Q: What does DFT-HSE06 give for TaCu2LiSe4 [P-42m]?
A: The volume is 26 Å^3/atom.

Q: What does DFT-r2SCAN give for the Hg(Al) defect (site 2 of 3) in Al4Cu3PtLa2 [C222] (substitution level 1/12)?
A: The substitution energy is 0.6 eV.

Task: estimate the DFT-HSE06 result for GaFrS2 [C2/c].
Answer: lattice parameter a 7.691 Å, cell length b 12.60 Å, c 5.950 Å, density 4.446 g/cm^3, ⟨d_NN⟩ 2.659 Å and lattice angle β of the conventional cell 112.4 degrees

Task: estimate the DFT-r2SCAN result for Zn3STe2 [Cc].
Answer: volume 25 Å^3/atom